DFT results

Crystal  Case  Functional  Remark  Stable charge across the gap of amorphous InGa3Zn2O8 [e]
O-deficient site (V_O) with added F close to the a-HfO2/a-InGa3Zn2O8 interface  2.5 Å into the amorphous InGa3Zn2O8 from interface 1  HSE06  one site in one model; shallow levels aren't counted  1
missing O atom near the interface of amorphous Al2O3 with amorphous InGa3Zn2O8  1.1 Å into the amorphous InGa3Zn2O8 from interface 1, at a site bonded to 2 Ga + 1 In  HISS  one site in one model; shallow levels aren't counted; a lower structure may be missing  2